Calculated properties

At the transition-state theory on optB88-vdW//r2SCAN+rVV10 level, the reaction HfCp(NMe2)3 → Hf(C5H5)(NMe2)2* + NMe2* (HfCp(NMe2)3 = (cyclopentadienyl)tris(dimethylamido)hafnium) at a full inhibitor layer of diethyl sulfide (bound by Et2S → C2H5S* + C2H5*; 2.7 per nm²) on bare W(110) (1.48 nm² cell, gas at 10 Pa) (remark: not checked against measurements; from a constrained structure, not a true saddle; the inhibitors move aside, over an unknown barrier; with estimated vibrations) shows a log10 k$_{fwd}$ (k$_{fwd}$ in s⁻¹, adsorbed reactant) at 250 °C of -18.2.